Computed values

## MoO2 [Fd-3m]
DFT-LDA results
density of states within about 0.4 eV of the Fermi level: 0.649 states/eV per atom